| Compound | System | Theory | d_NN(Al–S) at q = +3 [Å] | d_NN(Al–S) at q = +1 [Å] |
|---|---|---|---|---|
| stibnite (S3Sb2) | Al interstitial defect | r2SCAN+rVV10 | 2.22 | 2.22 |